compound; symmetry; method; number of 5d electrons per europium atom in filled states; barycentre of the filled part of the Eu 5d band referenced to the Fermi energy [eV]; number of 4f electrons per europium atom in filled states; barycentre of the filled part of the Eu 4f band referenced to the Fermi energy [eV]; number of 3d electrons per cobalt atom in filled states; barycentre of the filled part of the Co 3d band referenced to the Fermi energy [eV]
In₁₅Co₂Eu₃; P4/mbm; r²SCAN; 1.8; -2.67; 6.9; -0.55; 8.0; -1.47